DFT results

Crystal, Space group, Case, Method, Remark, Result
VRuCoSi3, R3m, "+2% biaxial strain in the (0001) plane, other dimensions held", HISS, -, "density of states within about 0.2 eV of the Fermi level 0.335 states/eV per atom; energy relative to the unstrained cell 15.20 meV/atom; mean in-plane stress, positive in tension 8.523 GPa"
Ba2SrCa, Cmmm, -, DFT-LDA, -, formation energy 0.01 eV/atom
AuAg3In2, Pm, -, SOGGA11, -, formation energy -0.07 eV/atom
Sc2Au3Zn, P-3m1, -, DFT-LDA, -, density of states within about 0.2 eV of the Fermi level 0.561 states/eV per atom
SrHfO3, R-3, -1% biaxial strain in the (0001) plane, GGA-PBEsol, -, "energy relative to the unstrained cell 2.722 meV/atom; mean in-plane stress, positive in tension -3.013 GPa"
TaTe2H, R3m, -, optB88-vdW, without LO-TO splitting, highest zone-center phonon 854 cm-1
Nb2Pd, Fmmm, -1% biaxial strain in the (100) plane, HSE12s, -, volume 16.5 Å³/atom
ZrGe2O6, P-31m, -, MACE-MPA-0 (machine-learned potential), -, shear modulus (Hill average) 101.6 GPa; Young's modulus (Hill average) 258.8 GPa; elastic constant C11 345.9 GPa; elastic constant C12 140.7 GPa; elastic constant C13 125.2 GPa; elastic constant C33 259.5 GPa
RuNiCu, P4mm, -, r²SCAN, -, formation energy 0.23 eV/atom
Ag3AsS4, Pmn21, -, PET-MAD-S 1.6 (machine-learned potential), -, formation energy -0.17 eV/atom
In3AlAs4, Pmm2, -, DFT-LDA, doubtful: the gap is so narrow that the bands may be crossed or inverted, computed smallest direct gap 0.102 eV
MgHgTe2, Pmn21, -, GGA-PBEsol, -, hole mass (harmonic mean over directions) 0.077 m_e; shear modulus (Hill average) 13.00 GPa; Young's modulus (Hill average) 34.84 GPa; Poisson's ratio (Hill average) 0.340; longitudinal speed of sound in a polycrystal 2.897 km/s
Li2Ta2SeS3, P3m1, -, HISS, -, computed band gap 1.19 eV
Hg2Cd2Se3Te, P-4m2, -, r²SCAN, -, formation energy -0.48 eV/atom
Mo4Ag, I4/m, -, EAM (force field), without LO-TO splitting, highest zone-center phonon 251 cm-1
SnPtS2TeSe, C2/m, -, r2SCAN+D3(BJ), -, lattice constant a 11.86 Å; lattice constant b 7.553 Å; lattice constant c 8.524 Å; density 6.704 g/cm³; mean distance to the nearest neighbour 2.500 Å; β of the conventional cell 130.7 °
delafossite CuInO2, R-3m, -0.75% uniaxial strain along [11-20], r²SCAN, -, "energy relative to the unstrained cell 0.346 meV/atom; uniaxial stress, positive in tension -1.082 GPa"
Lu3C2, P-3m1, -, MS-B86bl, -, formation energy -0.39 eV/atom
wurtzite BN, -, -1.5% uniaxial strain along [11-20], r²SCAN, -, "energy relative to the unstrained cell 4.253 meV/atom; uniaxial stress, positive in tension -14.97 GPa"
SrCa2AgN, P4/mmm, -, LAK, -, density of states within about 0.2 eV of the Fermi level 0.553 states/eV per atom
Ac2O3, P-3m1, at 12 GPa, GGA-PBEsol, -, lowest optical phonon at the zone centre (negative if imaginary) 92.91 cm⁻¹
GaBr2I, P-1, at 8 GPa, HSE06+D3, -, computed smallest direct gap 3.470 eV
TiSnO4, Cmmm, -, PET-MAD-S 1.6+D3(BJ) (machine-learned potential), -, volume 11.2 Å³/atom
InAu2Bi, P1, -, PET-OMAD-S (machine-learned potential), -, volume 22.1 Å³/atom
Ba2NI, R-3m, -, PET-OMAD-S (machine-learned potential), -, shear modulus (Hill average) 19.52 GPa; Young's modulus (Hill average) 49.77 GPa; elastic constant C11 58.41 GPa; elastic constant C12 24.68 GPa; elastic constant C13 24.34 GPa; elastic constant C33 69.16 GPa
KVOBr3Cl, P1, "+1.5% biaxial strain in the (001) plane, other dimensions held", GGA-PBEsol, without LO-TO splitting, highest zone-center phonon 966 cm-1
BaNi2Al2, C2/m, on the lattice of BaNi2Ga2, optB86b-vdW, -, density of states within about 0.2 eV of the Fermi level 0.713 states/eV per atom
ScRhPtAu, Pmmm, -, HISS, -, density of states within about 0.2 eV of the Fermi level 0.494 states/eV per atom; mean Fermi velocity 4.998 10⁵ m/s; shear modulus (Hill average) 86.23 GPa; Young's modulus (Hill average) 224.8 GPa; Poisson's ratio (Hill average) 0.303; longitudinal speed of sound in a polycrystal 4.648 km/s
Au6InSn, Fm-3m, -, PET-OMat-S (machine-learned potential), -, lowest optical phonon at the zone centre (negative if imaginary) 23.89 cm⁻¹
Ta2WTi2, I4mm, -, GGA-PBEsol, -, computed band gap 0.00 eV
InB3P2Sb2, P-4m2, -, GGA-PBEsol, -, lowest optical phonon at the zone centre (negative if imaginary) 68.16 cm⁻¹
TiRhPdAg, Pmmm, -, HSE12, -, computed band gap 0.00 eV